First-principles data

* Si(111)/VPt3 interface: DFT (r2SCAN) interfacial energy per unit area (γ_int) -0.97 J/m2
* 4H-SiC(000-1)/Y5Si3 interface: DFT (r2SCAN) interfacial energy per unit area (γ_int) 1.48 J/m2
* ZnO(10-10)/Ti3Sb interface: DFT (r2SCAN) interfacial energy per unit area (γ_int) -3.15 J/m2
* Si(001)/HfSi2 interface, with Zn segregated at the interface: DFT (r2SCAN) interfacial energy per unit area (γ_int) 1.11 J/m2